DFT results

| Crystal | Space group | System | Functional | Average displacement of first-nearest-neighbor atoms away from the defect site [angstrom] | Maximum host-atom displacement [angstrom] |
|---|---|---|---|---|---|
| indium gallium aluminum nitride (InGa4AlN6) | P3m1, #156 | neutral Al on the Ga site (site 1 of 4), cell size N_atoms = 36 | PBEsol | -0.047 | 0.051 |